First-principles data

With HSE06, we obtain for Ag₂Al₂S₃Te in C2, #5 (+0.8% [001] uniaxial strain) a mean atomic volume of 23.5 Å³/atom.
With HSE06, we obtain for chalcopyrite cadmium tin diarsenide a computed direct band gap of 0.214 eV. When CdSnAs2 (I-42d) is measured, the band gap is 0.26 eV (chalcopyrite).
Calculations on NbCu₃ in I4/mmm, #139 with PBEsol yield a DOS within ~0.2 eV of EF of 0.362 states/eV per atom and a mean Fermi velocity ⟨vF⟩ of 4.110 10⁵ m/s.
With r2SCAN, we obtain for CsNiO₂ in Cmcm, #63 (collinear AFM, moments changing sign from one (110) plane to the next) a mean atomic volume of 21.8 Å³/atom.
Calculations on ZnWN₂ in P6₃mc, #186 with HSE06 (remark: doubtful) yield a computed direct band gap of 1.930 eV.
Calculations on Ni2InSn2 in P3m1 with OFR2 yield a mean atomic volume of 17.8 Å³/atom.
Calculations on Y₆OsO₁₂ in R3̄, #148 with optPBE-vdW yield a mean atomic volume of 13.8 Å³/atom.
Calculations on Li₅AgS₄ in C2/m, #12 with TM yield a computed band gap of 0.28 eV.